{"compound": "CuBiSe2", "space_group": "No. 160", "observed": "CuBiSe2 (phase not stated): formation enthalpy -0.2744 eV/atom (298 K, EMF)", "method": "AM05", "ΔEf [eV atom⁻¹]": -0.03}
{"compound": "TiTa2NbO8", "space_group": "No. 71", "method": "DFT (PBEsol)", "ΔEf [eV atom⁻¹]": -2.80}